First-principles data

Q: What does r2SCAN meta-GGA give for the Mg$_{Ni}$ defect in Ni$_2$Al$_3$ in P-3m1, No. 164?
A: The defect relaxation volume (180-site supercell) is 12.6 Å3, the shortest defect–Al distance is 2.55 Å and the Bader charge on the Mg point-defect atom is 1.49 e.